Formula	Space group	System	lab value	Method	Computed energy band gap [eV]
thoreaulite (O₆SnTa₂)	-	(010)-plane biaxial strain: -3%	-	SCAN+rVV10	2.29
WOBr4	I4	-	-	HSE06	1.80
Ag₂AsO₄Y	P2/m	-	-	PBEsol	0.00
GeLi₂O₄Sn	Cm	-	-	PBE0	4.54
Aurivillius-phase BaBi₂O₉Ta₂	I4/mmm	-	-	SCAN	2.45
S₂Se₄TaW₂	P3m1	at 4 GPa	-	TM	0.00
scheelite-type LuVO4	I41/a	-3.6% biaxial strain in the (110) plane	unstrained LuVO4 (I41/amd): band gap = 3.8 eV (single crystal)	HSE06	3.84
AsAuC₂Ta₄	P6̄m2	(0001)-plane biaxial strain: -1.6%	-	PBEsol	0.00